Computed values

compound & symmetry & system & method & average volume per atom [Å^3/atom] \\
\hline
V2MoCr & No. 216 & +1.5% biaxial strain parallel to (001) & DFT-PBEsol & 13.2 \\